Formula	Space group	System	Method	Result
hexagonal digallium trisulfide	-	I at the S position (site 3 of 3), substituted fraction x = 1/18	r2SCAN+rVV10	substitutional energy 1.83 eV
NbNi2Sn	Fm-3m	(110) surface, 10.8 Å film	GAM	work function 4.36 eV